AsS5Sc3Y3 (Cm) by DFT-PBEsol -> polycrystalline P-wave velocity 6.135 km s⁻¹, isotropic aggregate V_S 3.431 km s⁻¹, elastic Debye temperature θ_D 424.2 K
(100) HgC4N2H4Br2 surface (C2/m), t_film = 17.9 Å by DFT (LDA) -> IP 5.9 eV